Computed values

Compound & Case & Functional & Remark & Result \\
\hline
SiO₂(101) (α-cristobalite, 4.9 F/nm²) & etch step (*O)2SiF2 + COF2(g) → (*O)SiF3 + *OCOF (COF2 breaking the Si-O back bond; once the site has reacted with 1 HF), 1.63 nm² cell & r²SCAN+rVV10 & not checked against measurements & binding energy of the reactant to the surface (negative if bound) -0.30 eV; product energy minus the sum of the isolated reactant energies -0.30 eV; ΔEr for the best of the sites examined (separated reactants to product) -0.51 eV \\
Si(100)-2×1 slab with one OH on every dimer atom on one side of the row and one H on every dimer atom on the other & reaction O-H* + SiH2Cl2 → O-SiH2Cl* + HCl (first ligand exchange), 1.18 nm² cell & HSE06-D3(BJ)//r²SCAN+rVV10 with a CCSD(T) cluster correction & not checked against measurements & initial-state adsorption energy ΔE_ads (negative if energetically favourable) -0.54 eV; reaction energy after byproduct desorption, relative to the separated reactants -0.54 eV; energy change on going from infinitely separated reactants to surface-bound products, before any desorb -0.76 eV; desorption energy E_des of the gaseous product 0.22 eV \\